Computed values

HSE06 on r²SCAN geometries gives oxygen on the antimony sublattice at the Sb-core 30° Shockley partial dislocation in cubic AlSb (F4̄3m, No. 216) (Burgers vector 1/6⟨112⟩, line along ⟨110⟩, glide plane (111), core structure: glide set, with its core atoms paired along the line, one defect per 17.5 Å of line) (remark: not checked against measurements) a stable q (core site, E_F − E_V = E_g/2) of -1 e, a stable q (bulk site, E_F − E_V = E_g/2) of -1 e and a charge transition level ε(+1/-1) in the bulk, relative to the VBM of 0.74 eV. HSE06 on r²SCAN geometries gives Au on Ga's site at the As core of the perfect 60° dislocation in GaAs (F-43m) (Burgers vector 1/2⟨110⟩, line along ⟨110⟩, glide plane (111), core structure: glide set, with a 5/7 ring and a single period, one defect per 16.0 Å of line) (remark: not checked against measurements) a stable q (core site, E_F − E_V = E_g/2) of 0.00 e, a stable q (bulk site, E_F − E_V = E_g/2) of -1 e, a core-site defect level (+2/0) above bulk E_v of 0.42 eV, a core-site defect level (0/-2) above bulk E_v of 0.93 eV, a charge transition level ε(+1/0) in the bulk, relative to the VBM of 0.02 eV and a charge transition level ε(0/-1) in the bulk, relative to the VBM of 0.36 eV. HSE06 on r²SCAN geometries gives interstitial Ag in amorphous BN with sp²-hybridized bonding (E_F = E_CBM − E_g/2) (remark: not checked against measurements; the glass is a bond-switching model; the cell was lower at charge 0, which isn't counted) a most stable charge state of 1 e. r²SCAN+rVV10 on r²SCAN geometries gives an additional iridium atom in the amorphous La₂Si₂O₇ matrix (E_F = E_CBM − E_g/2) (remark: not checked against measurements; a learned potential made the glass) a most stable charge state of 1 e. HSE06 on r²SCAN geometries gives Ru substituting for Si at the 90° Shockley partial in cubic Si (Fd3̄m, No. 227) (Burgers vector 1/6⟨112⟩, line along ⟨110⟩, glide plane (111), core structure: glide set, with the single-period reconstruction, one defect per 15.4 Å of line) (remark: not checked against measurements) a stable q (core site, E_F − E_V = E_g/2) of 0.00 e, a stable q (bulk site, E_F − E_V = E_g/2) of 0.00 e, a core-site defect level (0/-1) above bulk E_v of 0.59 eV and a core-site defect level (-1/-2) above bulk E_v of 0.91 eV. r²SCAN gives an Ir atom added to borophosphosilicate glass (3 B : 2 P : 14 Si) (E_F = E_CBM − E_g/2) (remark: not checked against measurements; the glass is a bond-switching model) a most stable charge state of 0.00 e. PBEsol on r²SCAN geometries predicts that an extra Sn atom in organosilicate glass (SiCOH) with one methyl group to three Si (Fermi level at mid-gap) (remark: not checked against measurements; the glass is a bond-switching model; a higher charge may be more stable; no lower charge was tried) has a most stable charge state of 0.00 e. r²SCAN+rVV10 on r²SCAN geometries gives an additional zinc atom in the amorphous HfO₂ matrix (E_F = E_CBM − E_g/2) (remark: not checked against measurements; a learned potential made the glass) a most stable charge state of 2 e. r²SCAN+rVV10 on r²SCAN geometries predicts that an additional zinc atom in the amorphous La₂Si₂O₇ matrix (E_F = E_CBM − E_g/2) (remark: not checked against measurements; a learned potential made the glass) has a most stable charge state of 2 e. r²SCAN predicts that an additional molybdenum atom in the amorphous MgAl₂O₄ matrix (E_F = E_CBM − E_g/2) (remark: not checked against measurements; a learned potential made the glass; a higher charge may be more stable) has a most stable charge state of 3 e. r²SCAN predicts that a single Ir impurity in porous organosilicate glass (SiCOH) with methyl groups numbering two-thirds of the Si atoms (E_F = E_CBM − E_g/2) (remark: not checked against measurements; the glass is a bond-switching model) has a most stable charge state of 0.00 e. DD-PBE0 on r²SCAN geometries gives an extra Mo atom in amorphous Y2Si2O7 (Fermi level at mid-gap) (remark: not checked against measurements; a learned potential made the glass) a most stable charge state of 3 e. HSE06 on r²SCAN geometries predicts that interstitial C located at the C core of a vacancy Frank partial dislocation in hexagonal SiC (P6₃mc, No. 186) (polytype 4H, Burgers vector b = 1/4[0001], line sense ⟨11-20⟩, fault lying in (0001), best core structure located, defects 12.3 Å apart along the core) (remark: not checked against measurements) has a stable q (core site, E_F − E_V = E_g/2) of 0.00 e, a stable q (bulk site, E_F − E_V = E_g/2) of 0.00 e, a core-site defect level (+2/+1) above bulk E_v of 0.90 eV, a core-site defect level (+1/0) above bulk E_v of 1.24 eV, a charge transition level ε(+2/+1) in the bulk, relative to the VBM of 0.99 eV and a charge transition level ε(+1/0) in the bulk, relative to the VBM of 1.52 eV. HSE06 on r²SCAN geometries gives an additional molybdenum atom in the amorphous La₂Si₂O₇ matrix (E_F = E_CBM − E_g/2) (remark: not checked against measurements; a learned potential made the glass; a higher charge may be more stable) a most stable charge state of 4 e. PBEsol on r²SCAN geometries gives an additional tungsten atom in the amorphous Zr₂Al₂O₇ matrix (E_F = E_CBM − E_g/2) (remark: not checked against measurements; a learned potential made the glass) a most stable charge state of 5 e. HSE06 on r²SCAN geometries gives an extra Y atom in amorphous LaAlO3 (Fermi level at mid-gap) (remark: not checked against measurements; a learned potential made the glass) a most stable charge state of 3 e. PBEsol on r²SCAN geometries predicts that an additional rhodium atom in the amorphous MgSiO₃ matrix (E_F = E_CBM − E_g/2) (remark: not checked against measurements; a learned potential made the glass; this method may prefer other sites) has a most stable charge state of 1 e. HSE06 on r²SCAN geometries predicts that Cu_i at the mixed-type threading dislocation (b = a+c) in hexagonal ZnO (P6₃mc, No. 186) (b = 1/3⟨11-23⟩, line direction [0001], slip plane (11̄00), lowest-energy core found, one defect every 10.4 Å along the line) (remark: not checked against measurements) has a stable q (core site, E_F − E_V = E_g/2) of 1 e and a stable q (bulk site, E_F − E_V = E_g/2) of 1 e. DD-PBE0 on r²SCAN geometries gives one Pt atom dissolved in the fluorosilicate dielectric (SiOF) with 7% F (E_F = E_CBM − E_g/2) (remark: not checked against measurements; the glass is a bond-switching model) a most stable charge state of 1 e. HSE06 on r²SCAN geometries gives an extra Cs atom in porous organosilicate glass (SiCOH) with two methyl groups to three Si (Fermi level at mid-gap) (remark: not checked against measurements; the glass is a bond-switching model) a most stable charge state of 1 e. r²SCAN+rVV10 on r²SCAN geometries gives an additional potassium atom in the amorphous HfSiO₄ matrix (E_F = E_CBM − E_g/2) (remark: not checked against measurements; a learned potential made the glass) a most stable charge state of 1 e. HSE06 on r²SCAN geometries gives germanium on the phosphorus sublattice at the P-core 30° Shockley partial dislocation in cubic BP (F4̄3m, No. 216) (Burgers vector 1/6⟨112⟩, line along ⟨110⟩, glide plane (111), core structure: glide set, with its core atoms paired along the line, one defect per 12.8 Å of line) (remark: not checked against measurements) a stable q (core site, E_F − E_V = E_g/2) of -1 e and a stable q (bulk site, E_F − E_V = E_g/2) of -1 e. r²SCAN gives an additional iridium atom in the amorphous CaMgSi₂O₆ matrix (E_F = E_CBM − E_g/2) (remark: not checked against measurements; a learned potential made the glass) a most stable charge state of 0.00 e. r²SCAN+rVV10 on r²SCAN geometries gives an extra Ni atom in amorphous SiOCN with 11% H (Fermi level at mid-gap) (remark: not checked against measurements; the glass is a bond-switching model) a most stable charge state of 0.00 e.